Simulation summary

MgGe2I6 in C2/m, No. 12 by rSCAN (remark: doubtful: it includes the strain energy of another functional's geometry) -> formation energy from the elements -0.76 eV/atom
HfTi3CrN4 in Cm, No. 8 by DFT-HSE06 (remark: doubtful: it includes the strain energy of another functional's geometry) -> formation energy from the elements -1.47 eV/atom
Ti3Te2Se2 in Pm, No. 6 by MACE-MPA-0 (machine-learned potential) -> formation energy from the elements -0.98 eV/atom
W2Si in Fddd, No. 70 by DFT-r2SCAN -> formation energy from the elements -0.16 eV/atom
Hf5ZrFeAs2 in Amm2, No. 38 by DFT-r2SCAN -> formation energy from the elements -0.63 eV/atom
Hf2NbIr9 in P-3m1, No. 164 by revTPSS (remark: doubtful: it includes the strain energy of another functional's geometry) -> formation energy from the elements -0.75 eV/atom
Mg3Rh2NiIn3 in P-62m by DFT-HSE06 (remark: doubtful: it includes the strain energy of another functional's geometry) -> formation energy from the elements -0.41 eV/atom
Ti4Ni5Ag3Al4 in P-43m, No. 215 by DFT (LDA) (remark: doubtful: it includes the strain energy of another functional's geometry) -> formation energy from the elements -0.40 eV/atom